First-principles data

Within evGW@r²SCAN, Cs2KI3 (space group #164) is found to have a calculated energy gap of 6.9 eV.

Hg2Zn5STe6 (space group #160) was studied in GGA-PBEsol, where its calculated energy gap equals 0.0 eV.